Al2CrIr2NiTi2 [P-4m2]
functional: r2SCAN
remark: doubtful
average volume per atom: 13.7 Å3/atom

CHfMgNb [P2/m]
functional: HSE06
average volume per atom: 16.9 Å3/atom

Hf3Ti3V2 [Immm], pressure: 12 GPa
functional: PBEsol
average volume per atom: 15.9 Å3/atom

BiLa2Te [Fddd]
functional: r2SCAN+SOC
average volume per atom: 35.5 Å3/atom